{"compound": "low quartz (silicon(IV) oxide)", "system": "technetium-for-silicon substitution (Tc_{Si}), ground-state configuration in each charge state", "method": "hybrid DFT (HSE06)", "remark": "not checked against measurements", "Ω_rel for q = +1 with EF at the valence-band maximum [Å3]": 4.1, "relaxation volume of the defect with charge +1, electron chemical potential at the CBM [Å3]": 21.0}
{"compound": "low-density a-InGaZnO4 model with ρ = 5.53 g·cm⁻³", "system": "In atom (bonded to 5 O; 3.39 Å from the defect) at interstitial H (charge -1; as H on metal; nearest metals Zn at 1.7 Å, In at 1.9 Å, Zn at 2.9 Å, In at 2.9 Å and In at 3.4 Å)", "method": "LAK on r2SCAN geometries", "remark": "such values missed their lab check, which had only other elements; a learned potential made the glass; usually not the lowest form at this charge", "C_Q(¹¹⁵In) [MHz]": 190}
{"compound": "initially adsorbate-free p(2×2) asymmetric-dimer Si(100) slab with F added at an areal density of 13.5 nm⁻²", "system": "one impact of a neutral 25 eV Ar atom, incident along the normal, aimed at a point 0.1 Å from the middle of the widest gap between the top atoms, on a line that passes 1.44 Å from F 0.5 Å below the top and 0.89 Å from Si 3.5 Å below the top, slab at 0 K, at the moment of the greatest force on the projectile", "method": "r2SCAN+rVV10 on r2SCAN geometries", "remark": "not checked against measurements; one trajectory, not a mean", "potential energy with respect to the substrate at rest and the projectile at infinite separation [eV]": 14.30}
{"compound": "amorphous HfO2 with 6.7 OH/nm²", "system": "reaction O-H* + HfCl4 → O-HfCl3* + HCl at a full inhibitor layer of ethanethiol (bound by EtSH + OH* → C2H5S* + H2O; 3.3 per nm²), less one molecule per cell,, A = 1.19 nm² per cell", "method": "optB88-vdW//r2SCAN+rVV10", "remark": "not checked against measurements; one patch of a glass that a learned potential made", "apparent activation energy relative to the separated reactants [eV]": -0.60, "energy barrier with respect to the adsorbed state [eV]": 1.37, "increase in TS energy caused by the inhibitor, relative to the uninhibited surface, each at its best site [eV]": 0.89, "ΔE_rxn (separated reactants → separated products) [eV]": -0.53}
{"compound": "elementary step Me-amd_ads + HCOOH_ads → HMe-amd_ads + HCOO_ads on the (10-11) facet of Ru", "system": "HMe-amd: N,N'-dimethylacetamidine, Me-amd: N,N'-dimethylacetamidinate", "method": "rev-vdW-DF2", "remark": "not checked against measurements", "reaction energy with each species adsorbed separately [eV]": -0.56}
{"compound": "Zr substituting for one Mo atom at a depth of 2.1 Å in Mo(110)", "method": "RPBE on rescaled rev-vdW-DF2 geometries", "remark": "the same calculation in rev-vdW-DF2 missed its lab check on pure metals", "substitution energy E_sub (Zr on the Mo site, elemental solid reference states) [eV]": -0.11, "ΔE_seg (this site minus the equivalent site at 4.4 Å depth) [eV]": 0.08}